DFT results

C14H28N2O12Zn (space group P-1, #2), valence-band holes
functional: r2SCAN + SOC
remark: The holes are so heavy that they may hop rather than move in bands, which the calculation assumes
Seebeck coefficient at 900 K and a carrier concentration of 1e+18 cm⁻³: 756 μV K⁻¹
Seebeck coefficient at 900 K and a carrier concentration of 1e+19 cm⁻³: 558 μV K⁻¹
Seebeck coefficient at 900 K and a carrier concentration of 1e+20 cm⁻³: 359 μV K⁻¹
Seebeck coefficient at 900 K and a carrier concentration of 1e+21 cm⁻³: 154 μV K⁻¹

BaCaZnTe3 (space group Cmcm, #63), conduction-band electrons
functional: r2SCAN + SOC
Seebeck coefficient at 900 K and a carrier concentration of 1e+18 cm⁻³: -550 μV K⁻¹
Seebeck coefficient at 900 K and a carrier concentration of 1e+19 cm⁻³: -354 μV K⁻¹
Seebeck coefficient at 900 K and a carrier concentration of 1e+20 cm⁻³: -177 μV K⁻¹

Ge3(PO4)F3 (space group P1, #1), conduction-band electrons
functional: HSE06 + SOC
Seebeck coefficient at 900 K and a carrier concentration of 1e+18 cm⁻³: -761 μV K⁻¹
Seebeck coefficient at 900 K and a carrier concentration of 1e+19 cm⁻³: -563 μV K⁻¹
Seebeck coefficient at 900 K and a carrier concentration of 1e+20 cm⁻³: -365 μV K⁻¹
Seebeck coefficient at 900 K and a carrier concentration of 1e+21 cm⁻³: -173 μV K⁻¹

Ga2Ge2O7 (space group C2/m, #12), conduction-band electrons
functional: HSE06 + SOC
Seebeck coefficient at 900 K and a carrier concentration of 1e+18 cm⁻³: -479 μV K⁻¹
Seebeck coefficient at 900 K and a carrier concentration of 1e+19 cm⁻³: -284 μV K⁻¹
Seebeck coefficient at 900 K and a carrier concentration of 1e+20 cm⁻³: -115 μV K⁻¹